Relaxed structures from a DFT study of interstitial C near the interface of SiO2 on the polar faces of 4H-SiC (model 3)

They can include metastable forms and reference structures, such as a clean host or a free molecule. Learned potentials proposed many of the starting structures, and made any amorphous part.

A periodic cell (C92H8O62Si119, charge +1, net moment 1 μB), relaxed in r2SCAN:
281
Lattice="11.0972 0 0 -0.4268 11.089 0 -0.2774 0.1456 26.3739" pbc="T T T"
C 4.12 4.501 0.595
C 3.27 7.49 0.581
C 0.036 0.058 0.74
C 8.028 0.793 0.663
C 5.026 1.531 0.688
C 1.956 2.189 0.741
C 10.126 3.018 0.718
C 7.132 3.769 0.668
C 1.151 5.226 0.734
C 6.309 6.714 0.75
C 5.505 9.65 0.666
C 9.294 5.972 0.784
C 0.33 8.178 0.781
C 8.506 8.988 0.811
C 2.413 10.415 0.834
Si 3.713 2.758 1.22
Si 9.768 1.268 1.26
Si 6.735 2.033 1.296
Si 0.723 3.503 1.321
Si 8.845 4.247 1.308
Si 5.846 4.986 1.291
Si 2.863 5.744 1.252
Si 8.025 7.209 1.329
Si 5.008 7.946 1.287
Si 4.187 10.889 1.269
Si -0.108 6.461 1.354
Si 2.026 8.662 1.362
Si 10.226 9.451 1.392
Si 7.169 10.189 1.357
Si 1.622 0.55 1.609
C 9.726 1.281 3.191
C 6.723 2.027 3.19
C 3.719 2.766 3.156
C 0.743 3.503 3.22
C 8.851 4.241 3.207
C 5.856 4.985 3.186
C 2.881 5.734 3.17
C -0.1 6.463 3.243
C 8.013 7.221 3.22
C 5.006 7.945 3.19
C 7.161 10.168 3.233
C 4.166 10.893 3.19
C 2.037 8.669 3.253
C 10.173 9.43 3.274
C 1.612 0.549 3.402
Si 6.297 0.304 3.835
Si 8.436 2.514 3.823
Si 5.433 3.26 3.806
Si 2.455 4.005 3.815
Si 10.561 4.74 3.847
Si 7.573 5.479 3.823
Si 4.58 6.219 3.818
Si 6.72 8.437 3.835
Si 3.74 9.174 3.847
Si 3.342 1.053 3.872
Si 0.307 1.798 3.893
Si 1.608 6.947 3.858
Si 9.723 7.7 3.864
Si 0.765 9.89 3.929
Si 8.876 10.658 3.858
C 6.298 0.301 5.734
C 8.433 2.516 5.73
C 5.439 3.26 5.714
C 2.459 4.003 5.729
C 10.568 4.743 5.749
C 7.574 5.479 5.728
C 4.585 6.22 5.724
C 6.719 8.432 5.736
C 3.739 9.178 5.75
C 3.328 1.051 5.765
C 0.317 1.792 5.779
C 1.609 6.953 5.758
C 9.717 7.698 5.761
C 0.761 9.905 5.806
C 8.867 10.653 5.757
Si 6.72 2.028 6.34
Si 8.859 4.246 6.345
Si 5.863 4.987 6.338
Si 1.61 0.557 6.388
Si 9.71 1.29 6.373
Si 3.739 2.778 6.361
Si 0.753 3.518 6.374
Si 2.886 5.723 6.365
Si -0.098 6.468 6.375
Si 8.005 7.204 6.355
Si 5.012 7.94 6.358
Si 2.04 8.673 6.396
Si 10.143 9.42 6.392
Si 7.153 10.156 6.354
Si 4.17 10.899 6.372
C 6.717 2.026 8.233
C 8.865 4.251 8.239
C 5.862 4.986 8.237
C 7.152 10.15 8.248
C 1.605 0.558 8.287
C 9.713 1.287 8.259
C 3.732 2.777 8.256
C 0.755 3.518 8.273
C 2.882 5.726 8.266
C -0.092 6.477 8.275
C 8.011 7.206 8.251
C 5.007 7.936 8.256
C 2.034 8.678 8.292
C 10.147 9.424 8.286
C 4.161 10.897 8.262
Si 7.152 3.755 8.835
Si 10.991 0.061 8.911
Si 8.002 0.79 8.856
Si 5.004 1.539 8.871
Si 2.033 2.285 8.905
Si 10.14 3.011 8.871
Si 4.153 4.495 8.884
Si 1.179 5.242 8.905
Si 9.3 5.978 8.869
Si 6.3 6.713 8.854
Si 3.303 7.442 8.913
Si 0.329 8.2 8.93
Si 8.444 8.931 8.887
Si 5.442 9.661 8.873
Si 2.456 10.405 8.907
C 7.994 0.782 10.737
C 7.155 3.757 10.719
C 6.31 6.714 10.748
C -0.112 0.069 10.822
C 4.995 1.539 10.768
C 2.029 2.293 10.816
C 10.137 3.003 10.772
C 4.145 4.495 10.802
C 1.174 5.246 10.812
C 9.314 5.98 10.772
C 3.293 7.437 10.829
C 8.459 8.935 10.801
C 5.439 9.652 10.763
C 2.452 10.409 10.808
C 0.334 8.213 10.858
Si 6.718 2.024 11.315
Si 8.867 4.245 11.32
Si 5.871 4.983 11.311
Si 8.028 7.205 11.346
Si 1.602 0.561 11.428
Si 9.671 1.284 11.407
Si 3.736 2.773 11.448
Si 0.735 3.525 11.412
Si 5.011 7.927 11.383
Si 7.148 10.15 11.371
Si 4.166 10.891 11.39
Si 2.865 5.713 11.479
Si -0.082 6.486 11.458
Si 2.046 8.702 11.49
Si 10.156 9.448 11.494
C 6.716 2.014 13.149
C 8.866 4.258 13.226
C 5.871 4.977 13.202
C 7.141 10.124 13.243
C 1.601 0.593 13.315
C 9.632 1.286 13.317
C 0.69 3.531 13.294
C 8.041 7.199 13.283
C 5.021 7.887 13.258
C 4.185 10.884 13.276
C 3.745 2.779 13.411
C 2.862 5.683 13.445
C -0.064 6.498 13.381
C 2.078 8.726 13.433
C 10.162 9.472 13.46
Si 7.574 5.47 13.559
Si 6.315 0.317 13.796
Si 0.243 1.797 13.838
Si 6.718 8.393 13.824
Si 3.345 1.017 13.913
Si 8.341 2.559 13.889
Si 5.515 3.245 13.872
Si 10.527 4.784 13.923
Si 4.614 6.166 13.899
Si 2.366 3.923 14.046
Si 9.738 7.714 13.996
Si 3.848 9.166 13.976
Si 8.784 10.656 13.987
Si 1.649 7.006 14.053
Si 0.81 10.001 14.07
O 6.428 0.418 15.414
O 0.066 1.876 15.446
O 6.707 8.228 15.442
O 3.415 0.856 15.535
C 6.391 3.344 15.509
O 10.237 4.874 15.543
O 4.844 5.952 15.495
H 9.644 7.661 15.473
C 7.685 3.104 15.609
O 4.232 9.121 15.602
O 8.476 10.659 15.617
O 2.037 3.63 15.673
O 1.755 7.188 15.688
O 1.018 10.248 15.711
Si 0.995 2.642 16.525
H 8.284 3.334 16.482
Si 5.56 8.712 16.498
Si 7.13 11.033 16.475
Si 2.404 0.169 16.602
Si 10.526 4.897 17.139
Si 4.714 6.028 17.102
O 1.689 1.441 17.332
Si 1.874 6.757 17.253
O 6.345 9.873 17.306
O 7.947 1.098 17.506
O -0.021 3.421 17.512
O 0.616 5.856 17.549
O 3.178 5.857 17.499
O 5.221 7.513 17.517
O 5.528 4.859 17.822
O 2.741 10.537 17.81
O 9.325 5.51 18.034
O 1.846 7.865 18.422
Si 7.612 1.617 18.981
O 7.057 3.134 18.969
Si 5.761 4.071 19.215
O 10.521 7.657 19.416
Si 2.601 10.531 19.431
Si 9.633 6.284 19.464
O 4.501 3.151 19.64
O 6.529 0.652 19.711
Si 0.919 8.229 19.724
O 9.005 1.586 19.799
O 1.169 9.839 19.83
O 3.848 9.609 19.92
O 8.187 6.701 20.024
O 3.082 0.938 20.06
O 6.044 5.174 20.357
O 10.425 5.177 20.36
O 5.863 7.835 20.509
Si 3.865 2.169 20.776
Si 6.784 6.541 20.802
Si 4.781 8.916 21.049
O 1.356 7.628 21.171
Si 6.285 0.576 21.327
Si 9.057 1.688 21.406
O 5.031 1.518 21.697
O 2.937 3.048 21.755
O 9.4 3.196 21.829
Si 10.359 4.491 21.825
O 5.595 10.131 21.77
O 10.142 0.668 22.016
O 7.611 1.22 22
O 2.782 5.695 22.091
O 3.808 8.123 22.054
Si 2.462 7.272 22.303
O 0.696 4.117 22.439
O 7.119 6.392 22.381
Si 2.297 4.245 22.624
O 9.661 5.571 22.782
O 8.735 9.64 23.253
Si 8.271 6.001 23.437
Si 9.505 11.056 23.449
O 2.006 7.597 23.862
O -0.123 11.006 24.115
O 2.708 4.186 24.206
O 8.675 7.282 24.317
Si 8.058 8.743 24.418
O 9.038 0.837 24.469
O 7.787 4.908 24.497
O 6.451 8.614 24.521
O 5.286 4.146 24.599
O 7.137 2.431 24.657
O 3.957 9.117 24.68
O 5.964 11.103 24.656
O 4.075 6.412 24.751
Si 3.164 7.737 25.044
Si 3.919 4.828 25.098
Si 7.594 0.994 25.182
Si 6.762 3.882 25.186
Si 5.385 9.676 25.182
Si 0.825 0.393 25.556
O 1.363 1.968 25.696
O 8.539 9.446 25.787
O 1.748 10.55 25.784
H 4.756 1.659 25.963
H 9.882 3.188 25.993
H 0.821 5.366 26.008
H 6.049 6.859 26.028
H 9.052 6.133 26.069
H 0.052 8.335 26.057

A periodic cell (C92H8O62Si119, net moment 2 μB), relaxed in r2SCAN:
281
Lattice="11.0972 0 0 -0.4268 11.089 0 -0.2774 0.1456 26.3739" pbc="T T T"
C 4.118 4.501 0.593
C 3.266 7.49 0.578
C 0.032 0.057 0.742
C 8.024 0.794 0.666
C 5.023 1.531 0.689
C 1.952 2.189 0.741
C 10.122 3.017 0.718
C 7.13 3.77 0.666
C 1.148 5.226 0.733
C 6.305 6.714 0.749
C 5.501 9.65 0.667
C 9.291 5.973 0.781
C 0.327 8.179 0.78
C 8.502 8.988 0.811
C 2.411 10.415 0.837
Si 3.71 2.758 1.223
Si 9.765 1.268 1.265
Si 6.731 2.034 1.3
Si 0.719 3.503 1.324
Si 8.842 4.248 1.31
Si 5.843 4.987 1.293
Si 2.86 5.744 1.253
Si 8.022 7.209 1.333
Si 5.005 7.946 1.29
Si 4.184 10.89 1.274
Si -0.111 6.462 1.355
Si 2.023 8.662 1.365
Si 10.222 9.451 1.396
Si 7.166 10.189 1.361
Si 1.619 0.55 1.613
C 9.722 1.281 3.19
C 6.72 2.028 3.19
C 3.716 2.766 3.154
C 0.74 3.503 3.219
C 8.847 4.242 3.205
C 5.852 4.985 3.184
C 2.879 5.734 3.168
C -0.104 6.464 3.24
C 8.009 7.221 3.219
C 5.003 7.946 3.188
C 7.158 10.168 3.233
C 4.164 10.893 3.191
C 2.034 8.67 3.252
C 10.169 9.43 3.273
C 1.608 0.549 3.402
Si 6.295 0.305 3.841
Si 8.432 2.515 3.828
Si 5.43 3.261 3.811
Si 2.453 4.005 3.818
Si 10.557 4.741 3.849
Si 7.569 5.48 3.828
Si 4.578 6.22 3.822
Si 6.717 8.437 3.84
Si 3.339 1.054 3.876
Si 0.304 1.798 3.896
Si 1.605 6.947 3.861
Si 9.719 7.7 3.868
Si 3.737 9.174 3.852
Si 0.761 9.889 3.933
Si 8.872 10.658 3.863
C 6.295 0.302 5.736
C 8.43 2.518 5.728
C 5.437 3.262 5.713
C 2.457 4.004 5.725
C 10.563 4.744 5.744
C 7.571 5.481 5.726
C 4.582 6.221 5.722
C 6.716 8.434 5.737
C 3.736 9.179 5.75
C 3.325 1.05 5.764
C 0.313 1.791 5.777
C 1.607 6.954 5.755
C 9.712 7.699 5.76
C 0.756 9.903 5.804
C 8.863 10.653 5.756
Si 6.718 2.03 6.348
Si 5.861 4.988 6.346
Si 1.606 0.554 6.391
Si 9.705 1.29 6.378
Si 3.738 2.778 6.366
Si 0.749 3.519 6.373
Si 8.855 4.248 6.352
Si 2.883 5.724 6.368
Si -0.102 6.469 6.379
Si 8.001 7.205 6.363
Si 5.01 7.94 6.367
Si 2.037 8.673 6.4
Si 10.138 9.419 6.399
Si 7.15 10.157 6.365
Si 4.167 10.9 6.379
C 6.715 2.029 8.234
C 8.86 4.254 8.236
C 5.86 4.988 8.236
C 1.6 0.553 8.28
C 9.706 1.286 8.257
C 3.731 2.776 8.253
C 0.751 3.52 8.259
C 2.881 5.727 8.26
C -0.095 6.48 8.27
C 8.006 7.209 8.251
C 5.006 7.937 8.259
C 2.033 8.68 8.289
C 10.14 9.424 8.286
C 7.15 10.153 8.254
C 4.16 10.899 8.264
Si 7.148 3.758 8.85
Si 10.984 0.061 8.913
Si 7.995 0.795 8.871
Si 5.006 1.542 8.881
Si 2.025 2.284 8.894
Si 10.136 3.012 8.87
Si 4.153 4.497 8.891
Si 1.177 5.243 8.901
Si 9.295 5.983 8.876
Si 6.3 6.711 8.873
Si 3.301 7.443 8.918
Si 0.326 8.203 8.932
Si 8.438 8.929 8.906
Si 5.44 9.662 8.884
Si 2.455 10.406 8.912
C 7.155 3.762 10.724
C 10.977 0.068 10.818
C 7.984 0.79 10.753
C 4.999 1.542 10.774
C 2.016 2.285 10.784
C 10.133 3.004 10.75
C 4.147 4.495 10.791
C 1.172 5.246 10.799
C 9.312 5.99 10.762
C 6.308 6.71 10.758
C 3.292 7.437 10.829
C 0.335 8.22 10.85
C 8.45 8.929 10.812
C 5.438 9.654 10.769
C 2.455 10.411 10.81
Si 8.871 4.257 11.332
Si 1.596 0.561 11.419
Si 9.667 1.294 11.41
Si 6.716 2.047 11.353
Si 3.718 2.773 11.423
Si 0.728 3.52 11.391
Si 5.874 4.978 11.358
Si -0.087 6.49 11.445
Si 8.023 7.19 11.399
Si 5.015 7.923 11.391
Si 7.146 10.153 11.388
Si 4.173 10.896 11.401
Si 2.865 5.706 11.473
Si 2.047 8.7 11.493
Si 10.148 9.447 11.496
C 6.716 2.052 13.207
C 8.892 4.277 13.169
C 5.875 4.974 13.212
C 1.593 0.582 13.302
C 9.626 1.294 13.319
C 3.691 2.76 13.33
C 0.693 3.524 13.267
C -0.06 6.51 13.35
C 8.036 7.179 13.298
C 5.023 7.889 13.262
C 7.133 10.135 13.263
C 4.195 10.892 13.29
C 2.859 5.678 13.432
C 2.082 8.723 13.44
C 10.159 9.472 13.459
Si 6.323 0.348 13.826
Si 0.241 1.797 13.82
Si 7.584 5.432 13.839
Si 6.733 8.38 13.827
Si 3.332 1.021 13.89
Si 8.375 2.63 13.891
Si 5.432 3.26 13.874
Si 10.538 4.788 13.88
Si 4.621 6.152 13.884
Si 2.361 3.912 14.014
Si 1.643 6.994 14.045
Si 9.724 7.705 13.985
Si 3.856 9.164 13.979
Si 8.785 10.662 13.985
Si 0.805 9.996 14.063
O 6.468 0.502 15.448
O 0.085 1.859 15.432
O 6.71 8.229 15.449
O 3.408 0.868 15.517
C 7.629 4.638 15.516
O 10.44 4.933 15.514
O 4.802 5.989 15.491
H 9.678 7.653 15.466
C 7.91 3.352 15.619
O 2.058 3.61 15.649
O 4.235 9.119 15.613
O 8.486 10.647 15.623
O 1.734 7.144 15.693
O 1.023 10.246 15.708
Si 1.006 2.639 16.503
H 7.729 2.78 16.515
Si 5.563 8.694 16.499
Si 7.146 11.019 16.482
Si 2.408 0.176 16.587
Si 10.563 4.896 17.119
Si 4.724 6.018 17.09
O 1.694 1.442 17.329
Si 1.88 6.738 17.258
O 6.335 9.871 17.303
O 7.986 1.052 17.547
O -0.018 3.407 17.494
O 3.197 5.864 17.532
O 5.25 7.493 17.531
O 0.652 5.823 17.638
O 5.518 4.805 17.773
O 2.753 10.55 17.801
O 9.352 5.518 18.007
O 1.852 7.882 18.403
Si 7.629 1.601 19.001
O 7.058 3.111 18.963
Si 5.764 4.059 19.18
Si 9.649 6.284 19.435
O 10.53 7.664 19.418
Si 2.613 10.533 19.417
O 4.51 3.147 19.643
O 6.545 0.64 19.735
Si 0.933 8.231 19.707
O 9.015 1.596 19.83
O 1.184 9.84 19.829
O 3.862 9.614 19.917
O 8.201 6.705 19.998
O 3.093 0.934 20.065
O 6.047 5.186 20.303
O 10.417 5.177 20.359
O 5.884 7.845 20.514
Si 3.874 2.167 20.775
Si 6.799 6.538 20.77
Si 4.791 8.918 21.045
O 1.371 7.626 21.157
Si 6.29 0.575 21.347
Si 9.058 1.699 21.433
O 5.036 1.521 21.707
O 2.944 3.046 21.755
Si 10.362 4.5 21.824
O 5.593 10.13 21.787
O 9.396 3.208 21.857
O 10.146 0.681 22.038
O 7.613 1.221 22.025
O 3.82 8.12 22.049
O 2.793 5.694 22.089
Si 2.47 7.272 22.293
O 0.703 4.12 22.429
O 7.13 6.357 22.351
Si 2.303 4.246 22.619
O 9.68 5.58 22.794
O 8.724 9.646 23.254
Si 8.273 5.993 23.424
Si 9.501 11.055 23.461
O 2.009 7.598 23.852
O -0.127 10.993 24.125
O 2.71 4.186 24.203
O 8.655 7.281 24.304
Si 8.045 8.743 24.416
O 9.037 0.837 24.483
O 7.79 4.901 24.487
O 6.439 8.616 24.517
O 5.287 4.152 24.596
O 7.132 2.429 24.66
O 4.072 6.413 24.75
O 3.95 9.12 24.679
O 5.962 11.104 24.659
Si 3.16 7.738 25.042
Si 3.918 4.83 25.099
Si 7.59 0.995 25.189
Si 6.763 3.883 25.186
Si 5.377 9.678 25.185
Si 0.822 0.39 25.563
O 1.358 1.967 25.695
O 8.531 9.44 25.784
O 1.748 10.551 25.786
H 4.754 1.658 25.964
H 9.879 3.186 25.993
H 0.818 5.365 26.007
H 6.046 6.858 26.028
H 9.047 6.134 26.067
H 0.049 8.337 26.056

A periodic cell (C92H8O62Si119, charge -1, net moment 1 μB), relaxed in r2SCAN:
281
Lattice="11.0972 0 0 -0.4268 11.089 0 -0.2774 0.1456 26.3739" pbc="T T T"
C 4.119 4.503 0.592
C 3.269 7.49 0.574
C 0.034 0.059 0.735
C 8.026 0.794 0.66
C 5.024 1.532 0.685
C 1.954 2.19 0.737
C 10.125 3.019 0.714
C 7.13 3.77 0.665
C 1.15 5.227 0.73
C 6.308 6.714 0.745
C 5.504 9.651 0.662
C 9.293 5.973 0.781
C 0.328 8.179 0.777
C 8.505 8.99 0.807
C 2.411 10.416 0.827
Si 3.711 2.759 1.223
Si 9.767 1.27 1.262
Si 6.733 2.034 1.299
Si 0.722 3.504 1.323
Si 8.844 4.248 1.311
Si 5.845 4.988 1.294
Si 2.862 5.745 1.253
Si 8.025 7.21 1.33
Si 5.008 7.946 1.288
Si 4.185 10.89 1.269
Si -0.109 6.462 1.356
Si 2.025 8.663 1.361
Si 10.225 9.452 1.394
Si 7.169 10.19 1.359
Si 1.621 0.551 1.607
C 9.727 1.282 3.186
C 6.724 2.028 3.186
C 3.719 2.767 3.151
C 0.743 3.505 3.215
C 8.851 4.242 3.203
C 5.856 4.986 3.182
C 2.882 5.735 3.165
C -0.1 6.464 3.238
C 8.013 7.222 3.215
C 5.007 7.946 3.184
C 2.037 8.67 3.246
C 7.161 10.169 3.228
C 4.166 10.893 3.183
C 10.174 9.431 3.269
C 1.612 0.55 3.395
Si 6.297 0.306 3.838
Si 8.436 2.515 3.827
Si 5.434 3.261 3.811
Si 2.455 4.006 3.818
Si 7.573 5.48 3.828
Si 4.581 6.22 3.823
Si 6.721 8.437 3.838
Si 3.741 9.173 3.849
Si 3.344 1.055 3.874
Si 0.308 1.799 3.895
Si 10.561 4.741 3.851
Si 1.608 6.948 3.862
Si 9.723 7.7 3.868
Si 0.766 9.891 3.93
Si 8.877 10.66 3.861
C 6.3 0.304 5.727
C 8.435 2.518 5.724
C 5.442 3.263 5.709
C 2.461 4.005 5.723
C 10.569 4.744 5.744
C 7.577 5.48 5.723
C 4.587 6.221 5.719
C 6.722 8.433 5.73
C 3.742 9.178 5.743
C 8.87 10.655 5.75
C 3.331 1.053 5.758
C 0.321 1.794 5.772
C 1.612 6.954 5.754
C 9.719 7.699 5.757
C 0.764 9.906 5.799
Si 6.722 2.031 6.348
Si 5.866 4.988 6.348
Si 1.613 0.559 6.393
Si 9.713 1.293 6.378
Si 3.743 2.781 6.368
Si 0.754 3.519 6.381
Si 8.86 4.248 6.355
Si 2.889 5.724 6.373
Si -0.097 6.468 6.384
Si 8.007 7.204 6.364
Si 5.015 7.94 6.365
Si 2.043 8.674 6.4
Si 10.147 9.421 6.395
Si 7.155 10.158 6.357
Si 4.172 10.901 6.375
C 6.719 2.029 8.228
C 8.865 4.252 8.235
C 5.865 4.987 8.233
C 8.013 7.206 8.247
C 7.154 10.152 8.235
C 1.609 0.559 8.278
C 9.716 1.291 8.251
C 3.734 2.781 8.25
C 0.755 3.519 8.268
C 2.887 5.725 8.264
C -0.092 6.477 8.272
C 5.011 7.935 8.252
C 2.036 8.678 8.285
C 10.15 9.426 8.275
C 4.163 10.896 8.252
Si 10.993 0.063 8.913
Si 8.005 0.792 8.857
Si 5.005 1.54 8.876
Si 2.036 2.287 8.912
Si 10.137 3.016 8.887
Si 7.154 3.76 8.857
Si 4.162 4.496 8.905
Si 1.182 5.242 8.912
Si 9.298 5.975 8.887
Si 6.303 6.708 8.874
Si 3.306 7.442 8.919
Si 0.329 8.2 8.934
Si 8.446 8.933 8.89
Si 5.445 9.661 8.875
Si 2.458 10.406 8.909
C 7.998 0.782 10.72
C 7.157 3.761 10.724
C -0.109 0.071 10.808
C 4.994 1.536 10.753
C 2.034 2.292 10.806
C 10.132 3.012 10.772
C 4.159 4.498 10.807
C 1.177 5.245 10.806
C 9.311 5.977 10.772
C 6.311 6.708 10.752
C 3.295 7.435 10.825
C 0.335 8.212 10.849
C 8.462 8.936 10.776
C 5.443 9.652 10.754
C 2.454 10.406 10.8
Si 6.722 2.031 11.319
Si 1.604 0.563 11.424
Si 9.67 1.294 11.412
Si 0.733 3.521 11.411
Si 8.854 4.249 11.389
Si 5.889 4.978 11.388
Si 8.029 7.206 11.376
Si 5.02 7.921 11.387
Si 7.158 10.153 11.361
Si 4.171 10.893 11.386
Si 3.748 2.778 11.463
Si 2.871 5.705 11.483
Si -0.09 6.481 11.457
Si 2.047 8.697 11.491
Si 10.152 9.451 11.486
C 6.718 2.011 13.125
C 5.898 4.978 13.245
C 8.044 7.218 13.23
C 7.146 10.134 13.224
C 1.609 0.589 13.305
C 9.639 1.289 13.305
C 0.699 3.529 13.286
C 8.854 4.273 13.251
C 5.024 7.888 13.254
C 4.188 10.883 13.265
C 3.754 2.778 13.402
C 2.862 5.683 13.437
C -0.07 6.496 13.366
C 2.078 8.72 13.432
C 10.167 9.477 13.445
Si 6.323 0.331 13.777
Si 0.244 1.796 13.822
Si 6.742 8.392 13.797
Si 3.355 1.024 13.899
Si 8.336 2.571 13.904
Si 5.55 3.243 13.927
Si 10.512 4.774 13.911
Si 7.59 5.507 13.9
Si 4.63 6.149 13.895
Si 2.377 3.915 14.032
Si 1.637 6.993 14.042
Si 9.709 7.714 13.962
Si 3.854 9.163 13.965
Si 8.787 10.667 13.967
Si 0.807 10 14.053
O 6.407 0.362 15.402
O 0.093 1.861 15.435
H 7.634 5.669 15.357
H 9.635 7.662 15.443
O 6.702 8.264 15.422
O 3.416 0.847 15.524
O 10.341 4.885 15.542
O 4.763 6.001 15.509
C 7.647 3.025 15.582
C 6.393 3.261 15.581
O 4.215 9.124 15.6
O 8.481 10.661 15.602
O 2.051 3.628 15.67
O 1.717 7.152 15.69
O 1.013 10.242 15.703
Si 1.006 2.641 16.51
Si 5.559 8.731 16.478
Si 7.132 11.035 16.452
Si 2.401 0.167 16.581
Si 10.521 4.868 17.135
Si 4.697 6.061 17.106
O 1.699 1.439 17.328
Si 1.844 6.74 17.252
O 6.352 9.878 17.307
O 7.962 1.074 17.509
O -0.001 3.403 17.523
O 3.167 5.886 17.548
O 5.217 7.544 17.518
O 0.6 5.837 17.613
O 2.727 10.534 17.805
O 5.511 4.919 17.868
O 9.32 5.489 18.038
O 1.805 7.885 18.4
Si 7.612 1.636 18.95
O 7.044 3.143 18.997
Si 5.752 4.084 19.212
Si 9.629 6.27 19.449
O 10.5 7.658 19.442
Si 2.589 10.529 19.417
O 4.486 3.162 19.643
O 6.534 0.664 19.702
Si 0.905 8.23 19.711
O 8.998 1.608 19.798
O 1.162 9.839 19.844
O 3.836 9.607 19.917
O 8.184 6.68 20.027
O 3.076 0.932 20.063
O 6.035 5.156 20.399
O 10.421 5.175 20.371
O 5.864 7.83 20.51
Si 3.862 2.169 20.765
Si 6.78 6.53 20.799
Si 4.781 8.916 21.033
O 1.361 7.623 21.16
Si 6.284 0.582 21.308
Si 9.045 1.695 21.398
O 5.027 1.518 21.691
O 2.932 3.038 21.76
Si 10.355 4.491 21.828
O 5.593 10.134 21.754
O 9.397 3.194 21.852
O 10.133 0.673 22.009
O 7.606 1.217 22.001
O 3.814 8.122 22.049
O 2.786 5.692 22.089
Si 2.466 7.272 22.289
O 0.695 4.12 22.444
O 7.121 6.407 22.386
Si 2.297 4.243 22.62
O 9.663 5.567 22.798
O 8.734 9.643 23.249
Si 8.269 6.005 23.437
Si 9.499 11.062 23.441
O 2.011 7.596 23.852
O -0.129 11.013 24.109
O 2.708 4.187 24.204
O 8.676 7.287 24.318
Si 8.057 8.746 24.415
O 9.032 0.837 24.466
O 7.778 4.914 24.497
O 6.45 8.619 24.515
O 5.283 4.143 24.596
O 7.139 2.434 24.655
O 4.077 6.411 24.745
O 3.958 9.116 24.675
O 5.96 11.106 24.654
Si 3.165 7.736 25.039
Si 3.918 4.828 25.099
Si 7.591 0.996 25.183
Si 6.76 3.883 25.189
Si 5.383 9.678 25.182
Si 0.819 0.394 25.555
O 1.358 1.97 25.689
O 8.536 9.451 25.782
O 1.744 10.551 25.775
H 4.755 1.661 25.96
H 9.881 3.189 25.99
H 0.818 5.368 26.004
H 6.049 6.857 26.024
H 9.053 6.133 26.066
H 0.05 8.335 26.053
